Simulation summary

We ran r²SCAN on Sr2Ta2W2O13 (I4/mmm) and found that its volume is 13 Å^3/atom.